Simulation summary

- Al₃Ni₂PdSc₃ in P-62m, #189: r²SCAN ΔE_f -0.69 eV per atom
- KSrCuWO6 in F-43m: r²SCAN ΔE_f -2.09 eV per atom
- ditantalum hydride (Ta₂H) in P23, #195: r²SCAN ΔE_f -0.12 eV per atom [measured: Ta2H (phase not stated): formation enthalpy = -32.6 kJ/mol (single crystal, 298 K)]
- Cu4O4F in C2/c: r²SCAN ΔE_f -0.84 eV per atom
- lithium lanthanum orthosilicate (LiLaSiO₄) in Cc, #9: r²SCAN ΔE_f -3.23 eV per atom
- F₅H₄Na in I4₁/a, #88: GGA-PBE ΔE_f -1.87 eV per atom
- BiNaO₃Sr in P3₁, #144: r²SCAN+rVV10 ΔE_f -2.02 eV per atom
- Ta2VFe3 in P63/mmc: r²SCAN ΔE_f -0.14 eV per atom
- CsRbO in Pnma: r²SCAN+rVV10 ΔE_f -1.15 eV per atom
- ClErH₂O₂ in P2₁/m, #11: vdW-DF-cx ΔE_f -2.21 eV per atom
- Mn₂Te₄Zn in Fd-3m, #227: r²SCAN ΔE_f -0.47 eV per atom
- β-tungsten monoboride in Cmcm, #63: GGA-PBE ΔE_f -0.36 eV per atom [measured: WB (I41/amd): formation enthalpy = -17 kcal/mol (298 K)]